Calculated properties

With r2SCAN+rVV10, we obtain for the reaction Zr-O + H2O → Zr-OH + H-O of one molecule with one Zr-O bond in amorphous ZrSiO4 network (at one typical 1.99 Å bond of the attacked ZrO8 unit, leaving O attached to 1 Si and 1 Zr, its other bond at 160° to this one) (remark: a learned potential made the glass; other bonds change too; the attacked bond doesn't fully break) a zero-point correction to the reaction energy (from the free gas and the empty glass) of 0.10 eV. With r2SCAN+rVV10, we obtain for the reaction GeH2C4H9* → GeH2* + H* + CH2C(CH3)2(g) (β-hydride elimination; the group's β H atom goes to a surface Si atom that is three or more bonds from its site) at the two atoms of one dimer (Si-GeH2C4H9 and Si-H) on otherwise clean Si(001)-2×1 (2.36 nm² cell) a zero-point correction to the reaction energy (to the separated products) of -0.13 eV. Calculations on the etch step F2(g) → F (on the site's neighbour Ge and a further Ge) + F (on the site's own Ge), with the surface's Ge-Ge parted (the first reaction of F2 near the Ge-Ge back bond of (*Ge)3GeF) on slab of Ge(111) whose top-layer atoms are each capped with one H (1.25 nm² slab model) with r2SCAN+rVV10 yield a zero-point correction to the reaction energy (from the separated reactants to the product) of 0.04 eV. Calculations on the reaction Cl* + H* → HCl(g) (recombinative desorption) at two neighbouring top atoms (Si-Cl and Si-H) on otherwise H-covered 4H-SiC(0001) (lateral cell area of 0.98 nm²) with r2SCAN+rVV10 (remark: its electronic state is in doubt) yield a zero-point correction to the reaction energy (to the separated products) of -0.11 eV. Calculations on the reaction Si-O + H2O → Si-OH + H-O of one molecule with one Si-O bond in amorphous La2Si2O7 (at one 1.59 Å bond picked for a low transition state, with the attacked Si bonded to 4 O, and the leaving O to 1 Si and 2 La at angles of 105° and 141° to the bond) with r2SCAN+rVV10 (remark: a learned potential made the glass; other bonds change too; the attacked bond doesn't fully break) yield a zero-point correction to the reaction energy (from the free gas and the empty glass) of 0.12 eV. With r2SCAN+rVV10, we obtain for the reaction TiCl3* → TiCl2* + Cl* (further dissociation; following TiCl4 → TiCl3* + Cl*; the grafted Ti is bonded to three Ru of the surface) on clean ruthenium (0001) surface (lateral cell area of 1.01 nm²) a zero-point correction to the reaction energy of 0.01 eV. Calculations on the reaction Si-O + H2 → Si-H + H-O of one molecule with one Si-O bond in amorphous Si2N2O (at one 1.6 Å bond picked as typical, with the attacked Si bonded to 3 O and 1 N, and the leaving O to 2 Si at an angle of 145° to the bond) with r2SCAN+rVV10 (remark: a learned potential made the glass; the attacked bond doesn't fully break) yield a zero-point correction to the reaction energy (from the free gas and the empty glass) of 0.28 eV. With r2SCAN+rVV10, we obtain for the ligand transfer F* + Si(CH3)3(NMe2) → NMe2* + SiF(CH3)3, which hands NMe2 to a top Hf atom (originally bonded to 5 F and 1 O) on am-HfO2 with 6.7 F per nm² of surface (A = 1.19 nm² per surface cell) (remark: one patch of a glass that a learned potential made; the product has a lower form; the surface is metastable, as it has a lower form) a zero-point correction to the reaction energy (from the separated reactants to the separated products) of 0.00 eV. Calculations on the reaction O-H* + SiMe3(NMe2) → O-SiMe3* + HNMe2 (first ligand exchange) on anatase TiO2(001) with a terminal hydroxyl coverage of 4.7 OH/nm² (lateral cell area of 1.28 nm²) with r2SCAN+rVV10 yield a zero-point correction to the reaction energy (from the separated reactants to the separated products) of 0.05 eV. With r2SCAN+rVV10, we obtain for the reaction SiHCl3(g) → SiCl3* + H* (dissociative adsorption) at neighbouring atoms of two dimers in one row (bare Ge and bare Ge) on unpassivated, adsorbate-free Si(001) surface, 2×1 (lateral cell area of 2.36 nm²) (remark: a state with two lone dangling bonds may have a lower, spin-polarized form) a zero-point correction to the reaction energy (from the separated reactants to the product) of 0.00 eV. With r2SCAN+rVV10, we obtain for the reaction Si-O + HF → Si-F + H-O of one molecule with one Si-O bond in amorphous Hf2Si2O5N2 network (at one 1.64 Å bond picked for a low transition state and for a low product, with the attacked Si bonded to 3 O and 1 N, and the leaving O to 1 Si and 2 Hf at angles of 90° and 138° to the bond) (remark: a learned potential made the glass; other bonds change too; the attacked bond doesn't fully break) a zero-point correction to the reaction energy (from the free gas and the empty glass) of 0.09 eV. Calculations on the etch step *MoF3 + *F → MoF4(g) (the Mo is an adatom, and takes F from the terrace) on Mo(110) with a terrace F density of 3.6 per nm² (A = 1.12 nm² per surface cell) with r2SCAN+rVV10 (remark: the open-shell product is less sure) yield a zero-point correction to the reaction energy (to the separated products) of -0.04 eV.